DFT results

| crystal | space group | case | method | remark | result |
|---|---|---|---|---|---|
| the gas-phase ligand exchange WF6 + Ga(CH3)3 → W(CH3)F5 + Ga(CH3)2F | - | - | transition-state theory with Eckart tunneling on ωB97M-V//ωB97X-D3(BJ) (ωB97X-V for some structures) | not checked against measurements | common logarithm of the high-pressure limiting rate coefficient in cm³ molecule⁻¹ s⁻¹ at 100 °C -22.9; common logarithm of the high-pressure limiting rate coefficient in cm³ molecule⁻¹ s⁻¹ at 200 °C -21.2; common logarithm of the high-pressure limiting rate coefficient in cm³ molecule⁻¹ s⁻¹ at 300 °C -20.1; common logarithm of the high-pressure limiting rate coefficient in cm³ molecule⁻¹ s⁻¹ at 400 °C -19.2 |
| ZrC | Fm-3m | K replacing Zr | RPBE on r2SCAN geometries | not checked against measurements | defect formation energy of dissolved K, chemical potentials fixed by bulk K and bulk Zr 9.52 eV |
| wurtzite Al0.86B0.14N(0001) film sandwiched between N-terminated VN(111) electrodes under short-circuit conditions | - | 8 cation planes across the film, ordered cation sublattice with zigzag chains of the minority species, film's in-plane lattice imposed on NaCl-type VN, no domain walls | PBEsol on r2SCAN+rVV10 geometries | the same calculation in r2SCAN+rVV10 missed its lab check; an electrode reconstructed; an interface reacted; sensitive to spin; includes any change in the interface's bonding | change in electron Schottky barrier height on polarization reversal (P away from minus toward the electrode) 0.19 eV |
| non-crystalline In-Zn oxide of metal composition In:Zn = 2:1 | - | Zn atom (bonded to 4 O; 3.30 Å from the defect) at interstitial H (charge -1; as H on metal; nearest metals Zn at 1.7 Å, In at 1.9 Å, In at 2.7 Å, In at 3.1 Å and In at 3.2 Å) | LAK on r2SCAN geometries | such values missed their lab check; a learned potential made the glass; usually not the lowest form at this charge; the sign means little, as η is near 1 | ⁶⁷Zn NQCC (C_Q) -20.6 MHz |
| alpha-Al2O3 | R-3c | complex formed by interstitial H and Mg replacing Al, total magnetization (μB): 1 for q = -1, 0 for q = -2, metastable minimum for q = -1 | HSE06 | one charge is never the lowest (negative U); the pair isn't bound at some charges; such values missed their lab check | emission FWHM at 0 K for hole capture in charge state -2 0.88 eV |
| alpha-quartz SiO2 | - | complex formed by interstitial Li and Ga replacing Si, charge 0, atom: O with 1 Si at 1.60 Å, 1 Ga at 1.86 Å and 1 Li at 1.91 Å, 1.9 Å from the defect | r2SCAN ΔSCF | such values missed their lab check | O 1s BE shift vs. pristine crystal -0.86 eV; initial-state O 1s binding-energy shift with respect to the pristine crystal -0.48 eV; ΔEB(O 1s) due to final-state effects (vs. the pristine host) -0.38 eV |
| amorphous In-Ga oxide (In:Ga = 1:5) | - | O atom (bonded to 1 In and 3 Ga; 3.17 Å from the defect) at interstitial H (charge -1; as a hydroxyl; nearest metals Ga at 2.3 Å, Ga at 2.5 Å, Ga at 2.6 Å, Ga at 2.7 Å and Ga at 2.7 Å) | r2SCAN | not checked against measurements; a learned potential made the glass; metals trap two of the electrons, and in HSE06 such forms are almost never as stable as charge +1; includes a lasting rearrangement of the glass; without the cell's charged background, about 0.2 eV higher per unit of positive charge; with the core hole its sign may differ | O 1s binding energy shift without final-state effects, relative to the O average in the defect-free film 0.51 eV; initial-state O 1s core-level binding energy shift relative to the same atom in the defect-free structure 0.10 eV |
| single Cd atom on suspended single-layer InSe with one V_Se in the top face | - | binding site reached from above the sheet | r2SCAN+rVV10 | - | Bader charge on the Cd atom 0.04 e; local magnetic moment on the Cd atom from Hirshfeld partitioning 0.00 Bohr magnetons; net spin moment 0.0 Bohr magnetons; shortest Cd-Se distance 3.70 Å; shortest Cd-In distance 3.71 Å |
| monoclinic ZrO2 | - | complex formed by an O vacancy and Ta replacing Zr, charge 0, spin 1/2, on the O site with 4 Zr at a mean 2.21 Å, about C1 symmetry, nucleus: O with 4 Zr at 2.11 to 2.34 Å, 3.89 Å from the atom with the most spin | PBEsol on HSE06 geometries | - | a_iso(¹⁷O) -1.74 MHz; ¹⁷O dipolar hyperfine coupling T (A∥ = a_iso + 2T) -2.29 MHz; e²qQ/h for ¹⁷O -1.29 MHz; integrated spin magnetization in the atom's Voronoi volume 0.026 electrons |
| the aqueous conversion of [Bi(CH3N5)2(OH)2(H2O)]⁺ (roughly square pyramidal, singlet, ligand bound by 2 ring N, protonated at ring N ×2) to [Bi(CH3N5)2(OH)2]⁺ (seesaw, singlet, ligand bound by 2 ring N, protonated at ring N ×2) | - | balanced by liquid water; ligand, in any protonation state: 5-aminotetrazolate | LC-ωPBE-D3(BJ)/SMD//B3LYP-D4 with no outer waters | not checked against measurements | ΔG°(25 °C) -10.7 kJ/mol |
| fully oxygen-covered TiN(111), with the O adatoms extending the N sublattice and a third of them carrying H | - | N atom (in C8H27HfN4; bonded to H, 2 C and Hf; donating an H bond to O; one of 3 alike) of reacted Hf(NMe2)4 (turned into C8H27HfN4 (with H3 from the slab, on O)), adsorbed at an areal density of 0.62/nm² | RPBE ΔSCF on r2SCAN+rVV10 geometries | not checked against measurements; an idealized termination; other products may be lower; the hole is probably overscreened in this small cell | N 1s core-level shift relative to N bonded to 2 C and Hf in gas-phase Hf(NMe2)4 (adsorbate-free surface's work function added) 1.41 eV |
| (001) silicon with a Si4O5N2 overlayer | - | Si dangling bond (backed by three Si, a model of the Pb1 centre) with As in place of the Si near the interface, distance from interface 2 into the Si: 1.1 Å | HISS | one site in one model; not checked against measurements | passivation reaction energy (negative if exothermic) exchanging atoms with grey As and Si (Fermi level at mid-gap of Si) -1.49 eV |
| the product complex of the gas-phase ligand exchange Ga(CH3)3 + SiF4 → Ga(CH3)2F + SiF3CH3 | - | singlet | ωB97X-D3(BJ) | - | ΔS with respect to the free reactants at 298 K and 1 bar -131.3 J/(mol K); net charge of the first reactant fragment from Hirshfeld population analysis 0.24 e |
| bare rutile SnO2(110) | - | ordered monolayer of the thiol C11H22S (R-SH → RS* + H*, R = undec-10-enyl, H* on a surface anion), coverage 3.11 molecules nm⁻², 2 per surface cell | rev-vdW-DF2 | this kind of calculation missed its lab check; sensitive to the slab's thickness | z_max(molecules) − z_max(uncoated surface), excluding H atoms 8.9 Å |
| Al diffusion along the coincidence interface of Cu(111) with Ti(0001) | - | matched at 4:3 surface cells, rotated by 30°, Ti strained by -0.6% and -0.6% | r2SCAN | this method missed its lab check; an idealized interface; may depend on the cell's width | migration energy of the Al interstitial or interstitialcy along [-101] 1.07 eV; migration energy of the Al interstitial or interstitialcy along [1-21] 1.07 eV |
| amorphous In-Ga-Zn-O (In:Ga:Zn = 5:1:3) | - | O atom (bonded to 3 In and 1 Zn at 2.01 to 2.24 Å), no defects, quench #6 | LAK on r2SCAN geometries | such values missed their lab check; a learned potential made the glass | ¹⁷O NMR quadrupolar coupling parameter C_Q -2.21 MHz |
| amorphous In-Ga-Zn oxide (In:Ga:Zn = 1:4:1) | - | O atom (bonded to 3 Ga at 1.86 to 1.95 Å), defect-free, quenched sample 8 | r2SCAN with semicore states | such values missed their lab check; a learned potential made the glass | ¹⁷O NMR quadrupolar coupling parameter C_Q 6.09 MHz |
| Al3Zr | I4/mmm | free-standing 0.47 nm diameter [100] nanowire, D023 structure, 4 atoms per repeat, as Al3Zr, 300 K, current along the wire | RPBE on rescaled r2SCAN geometries | not checked against measurements; functionals differ widely on its moments; very sensitive to the Fermi level | ballistic conductance Gb 1.74 G₀; ballistic electrical conductance divided by cross-section area 0.768 ×10¹⁵ S/m²; specific ballistic conductance (G/A) divided by its bulk value 1.80; electrical conductivity normalized to the bulk value for the same constant relaxation time 0.978; majority-spin fraction of the ballistic conductance 29 % |
| the gas-phase dissociative ionization e⁻ + Ru(CO)4(py) → Ru(CO)4⁺ + pyridine + 2 e⁻ | - | py: pyridine | ωB97M-V//ωB97X-D3(BJ) | not checked against measurements; far from the other functionals | thermochemical reaction threshold ΔE(0 K) 8.17 eV |
| H-covered Si(110) surface, apart from the reacting sites | - | reaction Cl* + H* → HCl(g) (recombinative desorption) at two top atoms that face each other across a trough (Si-Cl and Si-H), periodic surface cell, 1.25 nm² | transition-state theory on HSE06-D3(BJ)//r2SCAN+rVV10 | r2SCAN+rVV10 missed its lab check on barriers; the products lie above the transition state | log₁₀ of the first-order rate constant for barrier crossing at 400 °C, in s⁻¹ -7.5; log₁₀ of the first-order rate constant for barrier crossing at 600 °C, in s⁻¹ -2.5; log₁₀ of the first-order rate constant for barrier crossing at 800 °C, in s⁻¹ 0.6; log₁₀ of the first-order rate constant for barrier crossing at 1000 °C, in s⁻¹ 2.8 |
| a 2-atom Sn cluster on bare RuAl(110) | - | lowest form found, unreacted with the surface | PBEsol | the same calculation in r2SCAN+rVV10 missed its lab check | cluster binding energy per atom vs. separated adatoms on the surface (positive = bound) -0.07 eV; detachment energy of one atom to an isolated adatom -0.14 eV |
| BPSG with an atomic ratio B:P:Si = 3:2:14 (modeled as Si28B6P4O75) | - | reaction B-O + H2S → B-SH + H-O of one molecule with one B-O bond, for cleavage of one typical 1.35 Å bond between the B under attack (bound to 3 O) and the departing O (bound to 1 B and 1 Si, bond angle 142°) | PBE0-D3(BJ) on r2SCAN+rVV10 geometries | the same calculation in r2SCAN+rVV10 missed its lab check on reaction energies; the glass is a bond-switching model | net reaction energy E_rxn (reference: molecule in vacuum and empty glass matrix, negative values favorable) 0.84 eV |
| the reaction Rh(hfac)* + O* → Rh* + CF3C(O)2CHC(CF3)O* on Rh(100) | - | hfac: hexafluoroacetylacetonate | r2SCAN+rVV10//rev-vdW-DF2 | the same calculation in rev-vdW-DF2 missed its lab check; a bond is so stretched that an adsorbate may be little more than its pieces; the saddle is only one stage's, and another may be higher; the barrier may be too low, as DFT didn't follow the whole path; the barrier may be far too high, as the path may not begin at the reactant's lowest pose; DFT didn't follow the whole path | Ea relative to separately adsorbed reactants 1.60 eV |
| amorphous In-Ga-Zn oxide (In:Ga:Zn = 1:1:2) | - | In atom (bonded to 5 O; to 4 O without the defect; 3.84 Å from the defect) at interstitial H (charge -1; as a hydroxyl; nearest metals Zn at 2.5 Å, Zn at 2.5 Å, Zn at 2.7 Å, Ga at 2.8 Å and In at 3.1 Å) | LAK on r2SCAN geometries | such values missed their lab check, which had only other elements; a learned potential made the glass; it may ionize in a larger cell; metals trap two of the electrons, and in HSE06 such forms are almost never as stable as charge +1; includes a lasting rearrangement of the glass | ¹¹⁵In C_Q -380 MHz |